Simulation summary

| Crystal | Symmetry | System | Theory | Remark | Result |
|---|---|---|---|---|---|
| Ga-Zn-O in the amorphous phase (Ga:Zn at. ratio 2:1) | - | O atom (bonded to 1 Ga and 2 Zn; 2.76 Å from the defect) at an O vacancy holding two H (charge +2; as one H on metal and a hydroxyl; the missing O was bonded to 2 Ga and 2 Zn; nearest metals Ga at 1.7 Å, Ga at 2.3 Å, Zn at 2.4 Å, Zn at 2.5 Å and Ga at 3.5 Å) | LAK on r2SCAN geometries | such values missed their lab check; a learned potential made the glass | quadrupole coupling C_Q of ¹⁷O -4.34 MHz |
| 2H-MoTe2 (space group P63/mmc) with N replacing 1% of the Te atoms (2.6×10²⁰ cm⁻³) | - | ordered uncharged dopants in a bulk layered crystal, r2SCAN+rVV10-optimized lattice of the undoped material, spin-orbit effects ignored | TASK on r2SCAN+rVV10 geometries | not checked against measurements; its carriers are neither clearly free nor bound | magnetic moment per dopant 0.95 μB; magnetic moment on N 0.14 μB; magnetic moment on N's neighbors -0.07 μB |
| hafnium zirconate | No. 7 | complex formed by a Mg substitutional on Hf and a Ta substitutional on Hf, polar orthorhombic phase, Hf and Zr in alternate (001) planes, charge -2, spin 1/2, about C1 symmetry, nucleus: Mg with 6 O at 2.07 to 2.30 Å, part of the defect, 3.59 Å from the atom with the most spin | r2SCAN on HSE06 geometries | the isotropic part lacks core polarization | isotropic ²⁵Mg hyperfine coupling a -0.02 MHz; axial ²⁵Mg hyperfine coupling b (A∥ = a + 2b) -0.09 MHz |
| amorphous HfO2/amorphous InGa3Zn2O8 heterostructure | - | Hf atom (bonded to 6 O at 2.01 to 2.25 Å and 1 F at 2.20 Å; bonded to the added F; 0.2 Å into the amorphous HfO2 from the interface) at an O vacancy with added 2 F (charge +2; 1.5 Å into the amorphous HfO2 from the interface) in a stack | r2SCAN ΔSCF on HSE06 geometries | atoms' shifts narrowly missed their lab check; one small model of the interface; includes a wider rearrangement of the stack; the frozen core made Hf's shifts 21% too large in test molecules | core-level Hf 4f binding-energy shift (relative to the mean line inside the amorphous HfO2 without the defect) -0.05 eV |
| a shorted capacitor of wurtzite AlN (0001) between NiAl(110) electrodes | - | 8 cation planes thick, CsCl-type NiAl strained to fit the film, abrupt single-domain model, polarized from bottom to top, with one N moved from the film's outermost layer into the electrode at the bottom interface, one per 42 Å², neutral cell, planes counted from the interface that the polarization points away from | r2SCAN+rVV10 | not checked against measurements; the electrode is strained by up to 6.0%; an electrode reconstructed | out-of-plane polar cation-anion offset in cation plane 8 0.63 Å |
| 4H-carborundum | - | complex formed by a Ga substitutional on Si and a Ga substitutional on Si, 4H polytype, charge -1, spin 1/2, on the hexagonal site of Si and the hexagonal site of Si, about Cs symmetry, nucleus: C with 4 Si at 1.87 to 1.89 Å, 2.99 Å from the atom with the most spin, mean of 2 alike | HSE06 hybrid DFT | - | principal ¹³C hyperfine value (smallest in size) -0.06 MHz; principal ¹³C hyperfine value (middle in size) -0.52 MHz; principal ¹³C hyperfine value (largest in size) 9.04 MHz; core-polarization part of the isotropic ¹³C hyperfine coupling -3.44 MHz |
| gas-phase proton-transfer reaction GaH2(C2H5) + H2 → GaH3 + C2H6 | - | - | ωB97M-V//ωB97X-D3(BJ) | - | Eckart tunneling factor at the highest transition state (100 °C) 7.1; Eckart tunneling factor at the highest transition state (200 °C) 2.8; Eckart tunneling factor at the highest transition state (300 °C) 2; Eckart tunneling factor at the highest transition state (400 °C) 1.6 |
| indium gallium zinc oxide | No. 10 | complex formed by a Hf substitutional on In and a F interstitial, ordered-cation cell, In site, coordination number 6 (O), d_avg = 2.19 Å, M = 1 μB (q = +1), M = 0 μB (q = 0), metastable at q = 0 | HISS | such values missed their lab check | relaxation energy (charge +1, from the geometry of charge 0) 1.64 eV; Huang Rhys factor (charge +1, from the geometry of charge 0) 53; effective phonon energy (charge +1, along the +1/0 configuration coordinate) 28 meV; relaxation energy (charge 0, from the geometry of charge +1) 1.81 eV; Huang Rhys factor (charge 0, from the geometry of charge +1) 55; effective phonon energy (charge 0, along the +1/0 configuration coordinate) 30 meV |